First-principles data

single Pd atom adsorbed on monolayer MoTe2
functional: r2SCAN+rVV10
closest Te separation at the energetically most favourable adsorption site: 2.54 angstrom
vertical distance above the outermost atom of the clean surface, at the minimum-energy site: 1.30 angstrom
net Bader charge at the lowest-energy adsorption site: -0.18 e
adatom local spin magnetic moment, magnitude, by Hirshfeld analysis at the energetically most favourable site: 0.00 μB